Simulation summary

When a neutral F monovacancy (site 1 of 2) in tetragonal As1 F5 Fr2 O1 (I4mm) (36-atom supercell) is calculated with DFT-HSE06, the calculated energy gap between occupied and unoccupied states is 2.445 eV, the total magnetic moment per cell is 1 μ_B and the largest on-site spin moment is 0.152 μ_B.
We ran TASK on a (112̄0) slab of trigonal In1 Sn1 Y1 (P3m1) (thickness t = 4.6 Å) and found that its calculated VBM–CBM gap is 0.0 eV.
We ran DFT-r2SCAN on NbNi2Al (P4/mmm) and found that its E_form is -0.4 eV per atom.
We ran PBEsol+D3(BJ) on a (001) film of BaSnBi2 (about 9 Å thick (on the ordered crystal's own axes), with As for the outermost Bi) (remark: doubtful: the cells may differ in a second way, such as a distortion that only some of them made, so their differences needn't come from the stated change) and found that its work function φ is 3.8 eV.
We ran DFT-HSE06 on a (010) slab of orthorhombic B4 Zr3 (Immm) (thickness t = 8.8 Å) (remark: doubtful: it includes the strain energy of another functional's geometry) and found that its surface energy is 3.3 J/m².
We ran DFT-r2SCAN on a (101̄0) slab of hexagonal Fe1 Pt6 V2 (P6̄2m) (thickness t = 19.1 Å) (remark: not the ground state) and found that its work function φ is 5.0 eV.
When a (101) slab of tetragonal Ca1 Y2 Zn2 (P4/mbm) (thickness t = 11.8 Å) is calculated with DFT (LDA) (remark: doubtful: it includes the strain energy of another functional's geometry), the surface energy is 1.0 J/m².
We ran DFT-HSE06 on tetragonal Cd1 Se1 (P4₂/mnm) and found that its a is 7.476 Å, its c lattice constant is 4.366 Å, its calculated density is 5.210 g/cm3, its average nearest-neighbor distance is 2.635 Å and its shortest interatomic contact is 2.635 Å. As measured, Cd1 Se1 (hexagonal, P63mc) has a density of 5.67 g/cm³.
We ran DFT-PBEsol on a Sn-for-Pb substitution in orthorhombic O3 Pb1 Rb2 (Pnma) (1 of 4 replaced) and found that its calculated max. energy gap near EF is 1.497 eV and its calculated energy gap between occupied and unoccupied states is 1.497 eV.
We ran DFT-r2SCAN on a (010) slab of monoclinic As1 Ga4 In1 P4 (Cm) (thickness t = 5.9 Å) and found that its surface energy is 0.9 J/m².
We ran r²SCAN+rVV10 on monoclinic Mo3 S3 Se1 Te2 (Cm) (remark: doubtful) and found that its electron effective mass is 0.64 mₑ.
When a Ca-for-vanadium substitution in zircon-type ScVO₄ (I4₁/amd) (1 of 8 replaced) is calculated with DFT-r2SCAN (remark: doubtful: the cell isn't fully relaxed), the total magnetic moment per cell is 3 μ_B and the largest on-site spin moment is 0.822 μ_B.
We ran DFT-PBEsol on Bi2Al4O9 (Pbam) and found that its E_form is -2.5 eV per atom.
We ran r²SCAN-L on YSi2 (P6/mmm) and found that its density of electronic states g(E) within roughly 0.4 eV on either side of the Fermi level is 0.526 states/eV per atom.
When a (101̄0) slab of trigonal Ca2 Ir1 Zn6 (P3̄m1) (thickness t = 9.6 Å) is calculated with DFT (LDA), the work function φ is 2.1 eV.
When a (110)-cut slab of Ru3 Sc4 Si1 (approximately 9 Å thick, indexed in the unit cell of the ordered structure) is calculated with DFT-r2SCAN, the work function φ is 4.2 eV.